Task: estimate the r2SCAN+rVV10 result for the reaction P=O + HCl → P(Cl)-OH of one molecule with one P=O bond in Si32P4O74 supercell representing PSG with Si/P = 8 (at one 1.45 Å bond picked as typical, with the attacked P bonded to O at 1.45, O at 1.57, O at 1.57 and O at 1.58 Å, and the double bond's O to 1 P, at the transition state) (remark: the glass is a bond-switching model).
Answer: Bader charge on P at the site of attack 3.61 e, Bader net atomic charge q(O) of the double-bond oxygen -1.38 e, partial charge (Bader) on the molecule's Cl -0.61 e and Bader charge on the transferred H atom 0.66 e

Task: estimate the HSE06 hybrid DFT result for a C vacancy near the interface of SiO2 on the polar faces of 4H-SiC (model 3) (z = 0.7 Å on the 4H-SiC side of interface 2 (C-face (000-1) 4H-SiC against SiO2), bonded to 4 Si atoms) (remark: one site in one model; the defect moves or rebonds away from this site; includes a wider rearrangement of the stack; this method missed its lab check).
Answer: effective U for charge state 0 6.06 eV and effective U for charge state -1 -2.30 eV

Task: estimate the GGA-PBEsol result for Cl migration by the interstitial mechanism in zinc-blende GaSb (F-43m) (path: the lowest for long-range travel, charge -1) (remark: a rival form or path lies close; not checked against measurements).
Answer: pressure derivative of the migration barrier, dE_m/dP -0.3 Å^3, strain derivative of the migration barrier for biaxial strain in the (001) plane (tensile positive) 1 meV/%, min. dE_m/dε over orientations (uniaxial stress ∥ [110], tensile ε > 0) -47 meV/% and maximum strain derivative of the migration barrier over orientations, uniaxial stress along [110] (tensile strain positive) 48 meV/%

Task: estimate the r2SCAN+rVV10//rev-vdW-DF2 result for the reaction Si2H6* → SiH3SiH2* + H* on Si-terminated Mo3Si(110) precovered with 3.0 CO per nm² (simulation cell of 1.35 nm² in the surface plane) (remark: the same calculation in rev-vdW-DF2 missed its lab check on clean surfaces' barriers; the saddle has no imaginary mode on a rigid slab).
Answer: TS energy vs. gas-phase reactant -1.85 eV and ΔE_a,app (covered − clean), with gas-phase reference states -0.39 eV

Q: What does HSE06 ΔSCF on r2SCAN geometries give for an O atom (of a hydroxyl; neighbours In at 2.11 Å (which has 5 O), In at 2.17 Å (5 O); H at 0.974 Å; 0.97 Å from the defect) at interstitial H (charge -1; as a hydroxyl; nearest metals Ga at 2.5 Å, In at 2.7 Å, In at 2.8 Å, In at 3.2 Å and Ga at 3.2 Å) in amorphous In-Ga-Zn oxide (In:Ga:Zn = 1:4:1) (remark: a learned potential made the glass; metals trap two of the electrons, and in HSE06 such forms are almost never as stable as charge +1; without the cell's charged background, about 0.2 eV higher per unit of positive charge)?
A: The ΔE_B(O 1s) with respect to the pristine-film O average is 0.61 eV.

Q: What does ωB97M-V//r2SCAN+rVV10 give for the reaction Zr(acac)3* + F* + Hacac(g) → Zr(acac)4* + HF(g) at a top Zr atom (originally bonded to 6 F; already out on the surface, 6.4 Å from its lattice site) on fluorinated (-111) facet of m-ZrO2 carrying 18.0 F per square nanometre (restructured surface, 1.33 nm² supercell) (remark: not checked against measurements; a state may be metastable; crowded by its periodic images; the surface has many rebuilt forms, and lower ones may exist; the surface is metastable, as it has a lower form)?
A: The ΔE_uptake of the ligand is 0.48 eV.

Q: What does rev-vdW-DF2 give for the band of the Hf-N stretch of NH2 bonded to Hf (one mode per cell) at the reacting site after the step N-Hf(NH2)(NMe2)2* + NH3 → N-Hf(NH2)2(NMe2)* + HNMe2 (earlier: Hf(NMe2)4 binds at N-H and loses NMe2 as HNMe2, then NH3 replaces the grafted group's NMe2 with NH2, releasing HNMe2) on β-Si3N4(0001) with 6.0 NH2 and 6.0 NH per nm² (1.5 nm² cell) (remark: the product may have lower forms)?
A: The mean internuclear distance r of the bonds taking part in the stretch is 2.114 Å.

Q: What does r2SCAN+rVV10 give for W(NtBu)2(NMe2)2 adsorbed on bare wurtzite ZnO(10-10) (not dissociated, surface concentration 0.54E14 cm-2)?
A: The distortion energy of the surface on adsorption is 0.83 eV, the molecular deformation energy on adsorption is 2.24 eV, the interaction term of the adsorption energy, with adsorbate and surface in their deformed geometries is -6.48 eV and the E_ads,nl (nonlocal dispersion part of the adsorption energy) is -1.09 eV.

Task: estimate the HSE06 on r2SCAN geometries result for an O atom (bonded to 3 In and 1 Ga; 3.53 Å from the defect) at interstitial H (charge -1; as H on metal; nearest metals Ga at 1.5 Å, Ga at 2.6 Å, Ga at 2.9 Å, In at 2.9 Å and Ga at 3.0 Å) in amorphous In-Ga oxide (In:Ga = 1:1) (remark: such values missed their lab check; a learned potential made the glass; usually not the lowest form at this charge; includes a lasting rearrangement of the glass).
Answer: ¹⁷O quadrupole coupling C_Q (eQV_zz/h) 4.05 MHz

Q: What does r2SCAN molecular dynamics give for a recoiling Te atom in Sb2Te3 (tetradymite structure, bonded to 3 Sb, 140-atom cell at 0 K, at r2SCAN+rVV10's lattice, kicked about 3° off the line of one of its bonds, towards that neighbour, 3° from pointing at a bonded neighbour, 53° from the c axis, on a line that passes 0.2 Å from the Sb atom 3.0 Å ahead)?
A: The maximum excursion d_max of the primary knock-on atom (PKA) following a recoil of 6.91 eV is 1.05 Å, the maximum excursion d_max of the primary knock-on atom (PKA) following a recoil of 11.9 eV is 1.22 Å, the maximum excursion d_max of the primary knock-on atom (PKA) following a recoil of 17.2 eV is 1.34 Å, the maximum excursion d_max of the primary knock-on atom (PKA) following a recoil of 20.6 eV is 1.41 Å, the maximum excursion d_max of the primary knock-on atom (PKA) following a recoil of 24.8 eV is 1.47 Å and the maximum excursion d_max of the primary knock-on atom (PKA) following a recoil of 29.7 eV is 1.53 Å.

Task: estimate the r2SCAN meta-GGA result for an O atom (bonded to 2 Ga and 2 Zn; to 2 Ga and 1 Zn without the defect; 2.68 Å from the defect) at an O vacancy holding two H (charge +2; as one H on metal and a hydroxyl; the missing O was bonded to 2 Ga and 1 Zn; nearest metals Zn at 1.7 Å, Ga at 1.8 Å, Ga at 3.0 Å, Ga at 3.1 Å and Ga at 3.6 Å) in Ga-Zn-O in the amorphous phase (Ga:Zn at. ratio 1:1) (remark: such values missed their lab check; a learned potential made the glass; includes a lasting rearrangement of the glass).
Answer: ¹⁷O quadrupole coupling C_Q (eQV_zz/h) 2.59 MHz and electric-field-gradient (EFG) asymmetry η 0.63

Task: estimate the HSE06 on r2SCAN+rVV10 geometries result for AlN, layered hexagonal, buckling suppressed by constraint, cation-site dopants Ca (16.7%) and Zr (16.7%) (epitaxially strained to the (0001) plane of the wurtzite phase at +3% biaxial strain, single Al32Ca8Zr8N48 SQS) (remark: not checked against measurements).
Answer: valence band maximum relative to that of the wurtzite film, aligned at the anions 0.40 eV and E_CBM − E_CBM(wurtzite film), aligned at the anions -0.50 eV

Q: What does r2SCAN meta-GGA give for an O atom (bonded to 3 Ga; 3.82 Å from the defect) at an O vacancy holding one H (charge +1; as H on metal; the missing O was bonded to 3 Ga; nearest metals Ga at 1.8 Å, Ga at 1.9 Å, Ga at 2.2 Å, Ga at 3.6 Å and Ga at 3.8 Å) in In-Ga-O in the amorphous phase (In:Ga at. ratio 1:5) (remark: such values missed their lab check; a learned potential made the glass)?
A: The ¹⁷O quadrupole coupling C_Q (eQV_zz/h) is 5.25 MHz and the electric-field-gradient (EFG) asymmetry η is 0.54.

Q: What does rev-vdW-DF2 give for an ordered monolayer of the alkene C10H20 (C-H* + R-CH=CH2 → C-CH2CH2R*, R = octyl) on H-covered diamond(111) with one H per top C site (5.21 molecules per square nanometre, with 2 in the computational cell) (remark: not checked against measurements)?
A: The monolayer formation energy per molecule from the uncoated substrate and the vapor (negative values favorable) is -0.95 eV and the monolayer formation energy per unit area from the uncoated surface and the gas (negative if favourable) is -5.0 eV/nm².

Q: What does rev-vdW-DF2 give for atomic Cl adsorbed on Rh(100)?
A: The nearest surface Rh distance from adsorbate Cl is 2.51 Å.

Task: estimate the ωB97M-V//ωB97X-D3(BJ) result for the product adduct Al(N(CH3)2)2(PH2)···HN(CH3)2 of the gas-phase protolysis of Al(N(CH3)2)3 by PH3 (multiplicity = 1) (remark: not checked against measurements).
Answer: H(298 K) − ΣH(free reactants, 298 K) -69.6 kJ/mol